Computed values

Q: What does DFT-r2SCAN give for Ac2ZnSnO6 in P21/c?
A: The atomic volume is 13.7 Å3/atom.

Task: estimate the DFT-r2SCAN result for YCo4Sn4Ge2 in I-42m, #121.
Answer: Fermi-level density of states g(EF) in the presence of SOC 0.41 per eV per atom

Task: estimate the DFT-r2SCAN result for FeGa2Se4 in P-42m.
Answer: energy separation to the next valence band of the same spin 0.76 eV

Task: estimate the r2SCAN+U result for Cs2EuMgSb2 in P-4m2, #115.
Answer: mean local plus induced spin moment per Eu atom 6.96 μB